Computed values

Task: estimate the Boltzmann equation in the hybrid HSE06, with Sc's mass set to 167.3 result for Sc2GaTe (space group Cmcm) (temperature: 300, grain: 20, mass of: Sc, mass: 167.3) (remark: without scattering by electrons; metallic, and in good metals electrons carry most of the heat; the lattice part leaves out scattering by electrons, so may be too high).
Answer: κ_L along b at room temperature (BTE, HSE06, one element's mass modified) 1.94 W m⁻¹ K⁻¹, κ_lat,c (300 K, BTE, HSE06, mass substitution on one element) 6.18 W m⁻¹ K⁻¹ and κ_l,avg (grain size 20 nm, T = 300 K, BTE/HSE06, mass of one species changed) 1.98 W m⁻¹ K⁻¹

Q: What does DD-r2SCANH with spin-orbit coupling give for Cu2MgSnS4 (space group I-42m)?
A: The computed E_g is 1.52 eV.
As measured, it has a band gap of 1.6 eV.

Task: estimate the r2SCAN result for Ho3Ni6Al2 (space group Im-3m).
Answer: Drude plasma frequency calculated with r2SCAN 2.24 eV, r2SCAN resistivity of a square wire of width 8 nm at room temperature 97.5 micro-ohm cm, ρ_ph(77 K) from Ziman's formula with r2SCAN 8.92 micro-ohm cm, Drude relaxation time at room temperature 16.1 fs, temperature coefficient of resistivity (TCR) due to electron-phonon scattering at room temperature, calculated with r2SCAN 0.368 % per K and ratio of the largest to the smallest principal resistivity calculated with r2SCAN 1.00

Q: What does Meep, on r2SCAN+rVV10 give for CuGe2As3 (space group Cc)?
A: The image contrast of the mask's dense lines is 92.5 % and the reticle-induced offset in best focus between two pitches is 10.3 nm.